tetragonal FeBe₃ in P4/mmm, uniaxial strain ∥ [110]: +1.6% by HSE06 (remark: not the ground state; doubtful: it relaxed to a cell whose proportions differ from the given one's by over 8%) → average DOS within approximately ±0.4 eV of the Fermi level 0.221 states/eV per atom, maximum zone-centre vibrational frequency of the computational cell 588.7 1/cm, largest atomic spin magnetic moment 2.407 Bohr magnetons, strain-induced change in total energy 1.126 meV per atom, axial stress under uniaxial loading (tensile positive) 1.421 GPa
hexagonal W₃Te₄ in P6₃/m, in the Nb₃Te₄ lattice by r2SCAN+SOC → average DOS within approximately ±0.4 eV of the Fermi level 0.729 states/eV per atom